DFT results

Task: estimate the GGA-PBE result for GeSi11 (space group P-4m2) (+3.6% biaxial strain in the (001) plane).
Answer: out-of-plane strain normal to (001) -2.730 %

Q: What does GGA-PBE give for CuAu-ordered Ga2PAs (space group P-4m2) (biaxially strained by -1.6% in the (001) plane)?
A: The out-of-plane strain normal to (001) is 1.323 %.